First-principles data

r²SCAN+rVV10 shifted to the HSE06 gap predicts that Lu(HSeO$_3$)(SeO$_3$)·2H$_2$O in #19 has a static refractive index n(0) of 1.76, an electronic dielectric constant of 3.09, a real refractive index (589 nm) of 1.78, a double refraction at long wavelengths of 0.039, a birefringence at 589 nm of 0.042 and an Abbe value of 46. r²SCAN+rVV10 shifted to the HSE06 gap predicts that Cs$_3$Pr$_2$NdSe$_6$ in #12 has a static refractive index n(0) of 2.28, an electronic dielectric constant of 5.22, a real refractive index (589 nm) of 2.45, a double refraction at long wavelengths of 0.094, a birefringence at 589 nm of 0.135 and an Abbe value of 9.2. r²SCAN+rVV10 shifted to the HSE06 gap predicts that Ca$_3$DyAs$_3$ in #9 has a static refractive index n(0) of 3.15, an electronic dielectric constant of 9.92, a real refractive index (589 nm) of 4.12, a double refraction at long wavelengths of 0.046, a birefringence at 589 nm of 0.344 and a lowest photon energy with direct absorption coefficient α$_{dir}$ ≥ 1 μm⁻¹ of 1.68 eV. r²SCAN shifted to the HSE06 gap predicts that CoAsS (cobalt arsenide sulfide) in #198 has a static refractive index n(0) of 3.97, an electronic dielectric constant of 15.8, a real refractive index (589 nm) of 5.20, a lowest photon energy with direct absorption coefficient α$_{dir}$ ≥ 1 μm⁻¹ of 2.10 eV, a calculated absorption onset energy minus bandgap of 0.34 eV and a lowest photon energy with direct absorption coefficient α$_{dir}$ ≥ 10 μm⁻¹ of 2.33 eV. r²SCAN shifted to the HSE06 gap predicts that Li3Rh2US6 in C2/m has a static refractive index n(0) of 4.01, an electronic dielectric constant of 16.0, a real refractive index (589 nm) of 2.35, a double refraction at long wavelengths of 1.369, a birefringence at 589 nm of 0.968 and a lowest photon energy with direct absorption coefficient α$_{dir}$ ≥ 1 μm⁻¹ of 0.64 eV. r²SCAN+rVV10 shifted to the HSE06 gap predicts that C$_8$H$_7$KO$_2$S in #14 has a static refractive index n(0) of 1.78, an electronic dielectric constant of 3.17, a real refractive index (589 nm) of 1.83, a double refraction at long wavelengths of 0.134, a birefringence at 589 nm of 0.150 and an Abbe value of 22. r²SCAN shifted to the HSE06 gap + spin-orbit coupling predicts that Cs$_2$SrI$_2$Cl$_2$ in #139 has a static refractive index n(0) of 1.72, an electronic dielectric constant of 2.95, a real refractive index (589 nm) of 1.75, a double refraction at long wavelengths of 0.029, a birefringence at 589 nm of 0.033 and an Abbe value of 30. r²SCAN shifted to the HSE06 gap + spin-orbit coupling gives CsMg$_4$BiSb$_2$ in #123 a static refractive index n(0) of 2.95, an electronic dielectric constant of 8.68, a real refractive index (589 nm) of 3.58, a double refraction at long wavelengths of 0.004, a birefringence at 589 nm of 0.049 and a lowest photon energy with direct absorption coefficient α$_{dir}$ ≥ 1 μm⁻¹ of 1.80 eV. r²SCAN shifted to the HSE06 gap predicts that alpha-sodium aluminum dioxide has a static refractive index n(0) of 1.64, an electronic dielectric constant of 2.69, a real refractive index (589 nm) of 1.65, a double refraction at long wavelengths of 0.016, a birefringence at 589 nm of 0.016 and an Abbe value of 74. In the lab, NaAlO2 (Pna21) shows a refractive index of 1.566 (at 589 nm). r²SCAN+rVV10 shifted to the HSE06 gap gives TlAg$_2$SbCl$_6$ in #148 a static refractive index n(0) of 2.13, an electronic dielectric constant of 4.52, a real refractive index (589 nm) of 2.24, a double refraction at long wavelengths of 0.034, a birefringence at 589 nm of 0.035 and an Abbe value of 12. r²SCAN shifted to the HSE06 gap predicts that Ac$_2$SeO$_6$ in #225 has a static refractive index n(0) of 1.98, an electronic dielectric constant of 3.92, a real refractive index (589 nm) of 2.01, an Abbe value of 53, a lowest photon energy with direct absorption coefficient α$_{dir}$ ≥ 1 μm⁻¹ of 5.06 eV and a calculated absorption onset energy minus bandgap of 0.35 eV. r²SCAN shifted to the HSE06 gap predicts that NaPtIrO4 in Imma has a static refractive index n(0) of 2.47, an electronic dielectric constant of 6.09, a real refractive index (589 nm) of 2.84, a double refraction at long wavelengths of 0.106, a birefringence at 589 nm of 0.216 and a lowest photon energy with direct absorption coefficient α$_{dir}$ ≥ 1 μm⁻¹ of 2.05 eV. r²SCAN+rVV10 shifted to the HSE06 gap gives (NH$_4$)$_2$ReF$_6$ in #164 a static refractive index n(0) of 1.54, an electronic dielectric constant of 2.38, a real refractive index (589 nm) of 1.55, a double refraction at long wavelengths of 0.007, a birefringence at 589 nm of 0.007 and an Abbe value of 72. r²SCAN shifted to the HSE06 gap predicts that SrAg$_2$GeO$_4$ in #23 has a static refractive index n(0) of 2.04, an electronic dielectric constant of 4.15, a real refractive index (589 nm) of 2.13, a double refraction at long wavelengths of 0.034, a birefringence at 589 nm of 0.076 and a lowest photon energy with direct absorption coefficient α$_{dir}$ ≥ 1 μm⁻¹ of 2.43 eV. r²SCAN+rVV10 shifted to the HSE06 gap gives Ba3LuCrS6 in R-3c a static refractive index n(0) of 2.40, an electronic dielectric constant of 5.74, a real refractive index (589 nm) of 2.55, a double refraction at long wavelengths of 0.126, a birefringence at 589 nm of 0.181 and an Abbe value of 10. r²SCAN+rVV10 shifted to the HSE06 gap predicts that Rb3Y2PuSe6 in C2/m has a static refractive index n(0) of 2.13, an electronic dielectric constant of 4.54, a real refractive index (589 nm) of 2.21, a double refraction at long wavelengths of 0.112, a birefringence at 589 nm of 0.143 and a lowest photon energy with direct absorption coefficient α$_{dir}$ ≥ 1 μm⁻¹ of 3.03 eV.